NpMgCa₂O₆ [P2₁/c, monoclinic] was studied in DFT (r2SCAN), where its magnetisation equals 0.092 T.
Within DFT (r2SCAN), Ga₈Mg₃Sr₃ [Immm, orthorhombic] is found to have a volume of 22.1 Å³/atom.
C₁₄H₁₆N₂O [P-1, triclinic] was studied in r2SCAN+rVV10, where its electron effective mass equals 11.00 m_e.
Within DFT (r2SCAN), La2Mg3Pt2Al [Cm] is found to have a permittivity at 633 nm (ε1) of -1.9 and a permittivity at 633 nm (ε2) of 21.